rev-vdW-DF2 run on reaction SiH3CH3* → CH3* + SiH3* on Ni/Si-terminated NiSi(111) precovered with 2.6 PF3 per nm², cell cross-section 1.16 nm^2 finished: dTS(C-Si), breaking bond = 2.27 angstrom, absolute value of the transition-state imaginary frequency, frozen slab = 342 cm^-1, transition-state net Bader charge of the adsorbate = -0.23 e, change in forward activation energy on including zero-point energy = -0.05 eV